DFT results

[r2SCAN+rVV10] Rb2KAs2Cl9 in P321: shear modulus μ = 9.6 GPa, elastic modulus (E) = 24.6 GPa, Poisson ratio (ν) = 0.28, crystallographic density D_x = 2.94 g/cm3, bulk modulus (K) = 18.1 GPa, universal elastic anisotropy index = 0.30
[r2SCAN] Ti3MoB4 in Pm: absorptive part of the interband relative permittivity at 0.5 eV = 48, absorptive part of the interband relative permittivity at 0.75 eV = 30, absorptive part of the interband relative permittivity at 1 eV = 23, absorptive part of the interband relative permittivity at 1.25 eV = 22, absorptive part of the interband relative permittivity at 1.5 eV = 23, absorptive part of the interband relative permittivity at 2 eV = 22
[r2SCAN] Y2Rh5InGa2 in P4/mbm: absorption cross section per unit volume of a small sphere in water from 400 to 700 nm = 19 μm²/μm³, absorption cross section per unit volume of a small sphere in water from 700 to 1350 nm = 4.5 μm²/μm³
[r2SCAN+rVV10] CaBi in C2/m: theoretical energy band gap = 0.0 eV
[r2SCAN] Mg5Sn3 in Cmmm, 119Sn Mössbauer spectrum: mean isomer shift δ with respect to CaSnO3 or SnO2 = 2.19 mm/s
[r2SCAN] Gd2Zn17 in R-3m: highest spin moment in any atom-centred sphere = 7.14 μ_B
[r2SCAN] BiZnInF6 in P312: 11 component of the elastic stiffness tensor in Voigt notation = 56.7 GPa, 12 component of the elastic stiffness tensor in Voigt notation = 54.9 GPa, 13 component of the elastic stiffness tensor in Voigt notation = 21.7 GPa, 33 component of the elastic stiffness tensor in Voigt notation = 21.8 GPa, 44 component of the elastic stiffness tensor in Voigt notation = 8.1 GPa, 15 component of the elastic stiffness tensor in Voigt notation = -1.5 GPa
[r2SCAN] BaMgPdAl in R3m: electric field gradient V_zz at Al = 3.55 ×10²¹ V/m², η_Q(Al) = 0.00, size of the Al NMR quadrupolar coupling C_Q = 12.6 MHz, frequency of the uppermost Al NQR line = 3.77 MHz
[r2SCAN] Na2Cr2TiSe6 in C2/m: distance to the convex hull = 3 meV atom⁻¹, crystal binding energy relative to isolated atoms = 3.79 eV per atom, crystallographic density D_x = 4.53 g/cm3
[r2SCAN] Ni3Pt2 in P2_1/m: enthalpy of formation = 0.0 eV per atom
[r2SCAN] Mo3Rh2Ir3 in Immm: avg. Im ε_inter for λ from 800 to 2500 nm = 71
[r2SCAN+rVV10] TaMoSe2S2 in P-6m2: absorptive part of the interband relative permittivity at 0.5 eV = 0.88, absorptive part of the interband relative permittivity at 0.75 eV = 2.1, absorptive part of the interband relative permittivity at 1 eV = 1.1, absorptive part of the interband relative permittivity at 1.25 eV = 1.5, absorptive part of the interband relative permittivity at 1.5 eV = 1.9, absorptive part of the interband relative permittivity at 2 eV = 4.1
[r2SCAN] La2NiPdGe4 in Amm2: shear modulus μ = 47.3 GPa, elastic modulus (E) = 122 GPa, Poisson ratio (ν) = 0.29, crystallographic density D_x = 7.53 g/cm3, bulk modulus (K) = 97.8 GPa, universal elastic anisotropy index = 0.21
[r2SCAN+rVV10 shifted to the HSE06 gap] SrBiSe3 in P2_12_12_1: a-axis refractive index at 589 nm = 4.64, n_b(589 nm) = 3.44, n (E ∥ c, λ = 589 nm) = 4.31
[r2SCAN+rVV10] ICl5 in Pm: closest Cl–Cl contact distance = 2.00 Å, distance between the nearest iodine and chlorine atoms = 2.45 Å
[HSE06] NaZnSiO3(OH) in P2_12_12_1: theoretical direct gap E_g^dir = 5.38 eV, theoretical E_g^SOC = 5.38 eV
[r2SCAN] TbNiIn2 in Cmcm: absorptive part of the interband relative permittivity at 3 eV = 15, absorptive part of the interband relative permittivity at 5 eV = 8.5
[r2SCAN+rVV10] GeTe in P3m1: threshold photon energy ħω_ib for interband absorption = 1.42 eV, solar absorptance of an opaque sample = 63 %, visible light transmittance of a 10 nm film = 42 %, hyperbolic window width = 0.00 eV, avg. Im ε_inter for λ from 800 to 2500 nm = 0.37
[r2SCAN] Sn(PO4)F in Pnma, 119Sn Mössbauer spectrum: Sn isomer shift relative to CaSnO3 or SnO2 = -0.28 mm/s, Sn Mössbauer ΔE_Q = -1.52 mm/s, electric field gradient V_zz at Sn = 18.2 ×10²¹ V/m², η_Q(Sn) = 0.19
[r2SCAN+rVV10] C16H12ClNOS in P-1: C 2p electron count per atom (filled states) = 2.7, VBM-referenced center of mass of the occupied C 2p partial DOS = -4.97 eV, H 1s electron count per atom (filled states) = 0.7, VBM-referenced center of mass of the occupied H 1s partial DOS = -5.93 eV, O 2p electron count per atom (filled states) = 4.6, VBM-referenced center of mass of the occupied O 2p partial DOS = -3.56 eV
[r2SCAN] Ba6PdPtAg2 in P21/c: distance between the nearest barium and platinum atoms = 3.10 Å, distance between the nearest barium and palladium atoms = 3.14 Å, distance between the nearest barium and silver atoms = 3.44 Å
[r2SCAN] Sc3Ru2PdSn3 in P-62m: avg. Bader vol. (Sc) = 11.1 Å³, avg. Bader vol. (Ru) = 24.3 Å³, avg. Bader vol. (Pd) = 20.4 Å³, avg. Bader vol. (Sn) = 22.3 Å³
[r2SCAN] ScCdSn in Cmmm: absorptive part of the interband relative permittivity at 3 eV = 15, absorptive part of the interband relative permittivity at 5 eV = 8.8
[r2SCAN] Rh2Pd2SbAs in P4mm (remark: elastically unstable): 11 component of the elastic stiffness tensor in Voigt notation = 209 GPa, 12 component of the elastic stiffness tensor in Voigt notation = 123 GPa, 13 component of the elastic stiffness tensor in Voigt notation = 118 GPa, 33 component of the elastic stiffness tensor in Voigt notation = 273 GPa, 44 component of the elastic stiffness tensor in Voigt notation = -3.4 GPa, 66 component of the elastic stiffness tensor in Voigt notation = 71.9 GPa
[r2SCAN] Hf5Sn3N in P6_3/mcm: enthalpy of formation = -0.8 eV per atom
[r2SCAN] Ba2Mg2Pd in C2/c: absorption cross section per unit volume of a small sphere in water from 400 to 700 nm = 29 μm²/μm³, absorption cross section per unit volume of a small sphere in water from 700 to 1350 nm = 7.0 μm²/μm³
[r2SCAN] Ag4Sb in I4/m: DOS at E_F with SOC = 0.29 per eV per atom
[HSE06] WMo3Se2S6 in P-6m2: theoretical energy band gap = 1.1 eV
[r2SCAN+U] NaMnF3 in R3c: electron density-of-states effective mass = 0.55 m_0, electron effective density of states (Nc) at 300 K = 1e+19 cm⁻³, energy of the next same-spin conduction band above the lowest conduction band = 1.86 eV, hole effective mass = 34 m_0, m*_DOS,h = 35 m_0, effective density of states in the valence band at 300 K = 5.2e+21 cm⁻³
[r2SCAN] TiVAu in P4/nmm: Re(ε) at 633 nm = 11, absorptive part ε_2 of the complex permittivity for 633 nm light = 26
[r2SCAN] InNbB2O6 in Pmn21: energy separation between the two highest valence bands = 0.13 eV
[r2SCAN with spin–orbit coupling] Co2Rh3Ir3 in Immm: orbital moment of Co for c-axis magnetisation = 0.073 μ_B, orbital moment μ_L of Co for spins parallel to the a axis = 0.087 μ_B